YRu4Si6 in I-42m, No. 121, uniaxial [110] strain of -4.5%, laterally clamped
functional: AM05
density of states within about 0.4 eV of the Fermi level: 0.338 states/eV per atom

MnNi7 in P4/mmm, No. 123
functional: DFT-PBEsol
density: 9.132 g/cm³
mean distance to the nearest neighbour: 2.463 Å
lattice constant a: 4.926 Å
lattice constant c: 6.981 Å
mean distance from the Ni site to its 12 nearest neighbours: 2.465 Å